* AlReO$_{4}$ (C2/m): r²SCAN net magnetization 0.0 μB per atom
* Sn2(BF4)ClF2 (C2/m): r2SCAN+rVV10 net magnetization 0.0 μB per atom
* NaCo2F6 (P1): r2SCAN+U net magnetization 0.1 μB per atom
* CeNi$_{3}$In$_{2}$ (P6/mmm): GGA-PBE net magnetization 0.1 μB per atom
* Fe$_{3}$Rh$_{7}$ (Cmmm): r²SCAN net magnetization 0.4 μB per atom
* Re$_{2}$CoN (P$\bar{6}$m2): r²SCAN net magnetization 0.0 μB per atom
* SrPdSi$_{3}$ (I4mm): GGA-PBE net magnetization 0.0 μB per atom
* Na$_{3}$Cd$_{2}$OsO$_{6}$ (C2/m): r²SCAN net magnetization 0.0 μB per atom
* Mn$_{2}$GeN$_{4}$ (Fd$\bar{3}$m): r²SCAN net magnetization 0.0 μB per atom
* L10 PtZn (P4/mmm): r²SCAN net magnetization 0.0 μB per atom
* ZrFeH$_{4}$ (Cmc2$_{1}$): r²SCAN net magnetization 0.3 μB per atom
* CuTaS$_{3}$ (Pnma): HSE net magnetization 0.0 μB per atom
* Sc$_{2}$Ti$_{2}$MnPt$_{5}$ (Cmcm): r²SCAN net magnetization 0.0 μB per atom
* germanium tetraiodide (GeI$_{4}$) (I$\bar{4}$3m): r2SCAN+rVV10 net magnetization 0.0 μB per atom
* Al$_{3}$Si$_{3}$O$_{3}$N$_{5}$ (P$\bar{6}$): r²SCAN net magnetization 0.0 μB per atom
* Lu$_{2}$ZrO$_{4}$Te (P4/mmm): r²SCAN net magnetization 0.0 μB per atom
* Lu$_{3}$Ni$_{3}$Al$_{3}$H$_{2}$ (P$\bar{6}$2m): r²SCAN net magnetization 0.0 μB per atom
* BaAlSiH (P3m1): GGA-PBE net magnetization 0.0 μB per atom
* chromium vanadate (CrVO$_{4}$) (I4$_{1}$md): r2SCAN+U net magnetization 0.5 μB per atom
* LiMnN (Fddd): r²SCAN net magnetization 0.0 μB per atom
* NaLaO2 (Pmmn): r²SCAN net magnetization 0.0 μB per atom
* SmMgSn (I4/mmm): r²SCAN (remark: 4f moments left out) net magnetization 0.0 μB per atom
* Mn$_{2}$VO$_{6}$ (P4$_{2}$/mnm): B3LYP net magnetization 0.0 μB per atom
* MnFe$_{4}$ (R$\bar{3}$m): r²SCAN net magnetization 3.0 μB per atom
* CsAuO$_{2}$ (Cmcm): r2SCANh net magnetization 0.0 μB per atom
* Y$_{3}$Ir$_{2}$ (R$\bar{3}$): r²SCAN net magnetization 0.0 μB per atom
* Np$_{2}$Ir$_{3}$Sn (P6$_{3}$/mmc): r²SCAN net magnetization 0.0 μB per atom
* CrIr2O6 (P42/mnm): r²SCAN net magnetization 0.0 μB per atom
* Co$_{5}$S$_{6}$ (R$\bar{3}$): r²SCAN net magnetization 0.1 μB per atom
* PbPtF$_{4}$ (I4/mcm): r²SCAN net magnetization 0.0 μB per atom
* strontium metatantalate (SrTa$_{2}$O$_{6}$) (P4/mmm): r2SCAN+U net magnetization 0.0 μB per atom
* Li$_{7}$Pr$_{2}$C (P2$_{1}$/m): r2SCAN+rVV10 (remark: 4f moments left out) net magnetization 0.0 μB per atom